Simulation summary

Crystal & System & Theory & Remark & Result \\
\hline
Al(CH3)Cl adsorbed on the Mo(110) surface & - & rev-vdW-DF2 & a pose with a barely broken bond is lower; some starts fell apart, so it may be short-lived & net QTAIM charge on the adsorbate 0.10 e; Δφ on adsorption at 1.12 nm² per adsorbate 0.26 eV; upper end of the adsorbate's harmonic vibrational spectrum 3012 1/cm \\
Al(Me-amd) adsorbed on Al-terminated θ-CuAl2(001) precovered with 10.9 Al per nm² & 1.46 nm² cell, Me-amd: N,N'-dimethylacetamidinate & rev-vdW-DF2 & the surface itself rearranges & net QTAIM charge on the adsorbate -0.21 e; adsorption-induced work function change -1.14 eV; upper end of the adsorbate's harmonic vibrational spectrum 3070 1/cm \\